First-principles data

* WIr4Ag3 (I4/mmm): r2SCAN meta-GGA K0 223 GPa
* Sc2SbS (R-3m): MACE-MPA-0 (machine-learned potential) K0 70 GPa
* Mn5Co6Ge (Immm): DFT (PBEsol) K0 225 GPa
* LiZrRhSi (F-43m): DFT (PBEsol) K0 156 GPa
* BaPbHgO2Cl2 (Cm): MACE-MPA-0+D3(BJ) (machine-learned potential) K0 36 GPa
* Pd3Cd (Pm-3m): PET-MAD-S 1.6 (machine-learned potential) K0 143 GPa
* AuRh7 (Fm-3m): PET-MAD-S 1.6 (machine-learned potential) K0 230 GPa
* In7GaAs4Sb4 (Pm): PET-OMat-S (machine-learned potential) K0 43 GPa
* Ti3VC3 (Cmcm): MACE-MPA-0 (machine-learned potential) K0 228 GPa
* HfAgZn2 (Fm-3m): vdW-DF-cx K0 113 GPa
* Fe3Al5 (P4/mmm): r2SCAN meta-GGA K0 169 GPa
* TaRu4 (I4/m): MACE-MPA-0 (machine-learned potential) K0 264 GPa